DFT results

hybrid DFT (HSE06) gives a substitutional Au impurity at the In site (AuIn) in ordered In0.5Al0.5P in P-4m2, No. 115 a ZPL for capture of a valence-band hole (initial charge state -2) of 1.23 eV, a relaxation energy for hole capture in charge state -2 of 0.17 eV, an average phonon energy ⟨ħω⟩ for hole trapping at a defect of charge -2 of 37 meV, a lower bound on the Huang–Rhys factor S for hole capture in charge state -2 of 4.4, a classical activation energy for non-radiative capture of a hole by the defect with charge -2 of 1.73 eV and a luminescence band maximum for radiative capture of a hole by the defect with charge -2 of 1.07 eV.